Computed values

[HSE12s] Ba2Cu2OS3 [#69]: calculated band gap = 0.00 eV
[HSE06] ordered In0.6Ga0.4As0.8Sb0.2 [#160]: calculated band gap = 0.00 eV
[BEEF-vdW] NZr2 (001) surface [#141], 11.9 Å film: calculated band gap = 0.00 eV
[PBEsol] Ta12IrRh3 [Fm-3]: calculated band gap = 0.00 eV
[HSE06] MgSnSb2 [I-42d], (110) surface, 4.6 Å film: calculated band gap = 1.39 eV
[HISS] PuRh3 [#221]: calculated band gap = 0.00 eV [measured: band gap = 0 eV (AuCu3 type, metallic, no gap)]
[MVS] V8Mo [I4/mmm], (101) surface, 11.3 Å film: calculated band gap = 0.00 eV
[HSE06] AlGa4Zn3 [#166]: calculated band gap = 0.00 eV
[r2SCAN] ordered Mg1.5Cd0.5TaPd9 [#107]: calculated band gap = 0.00 eV
[PBEsol] Co3FeNi3 (11-20) surface [#160], 3.7 Å film: calculated band gap = 0.00 eV
[AM05] Ba2Se5Si [#8]: calculated band gap = 0.92 eV
[r2SCAN] ordered HfZrMo0.75W0.25Ir [#215]: calculated band gap = 0.00 eV
[vdW-DF] La3NiCu3 [C2/m], (001) surface, 14.5 Å film: calculated band gap = 0.00 eV
[PBEsol+DMFT] PdPt2 [#139]: calculated band gap = 0.00 eV
[vdW-DF-C09] Al2As5B4Sb [#8]: calculated band gap = 0.00 eV
[sX-LDA] Ag2SiAs2 [I-42d], (110) surface, 12.0 Å film: calculated band gap = 1.34 eV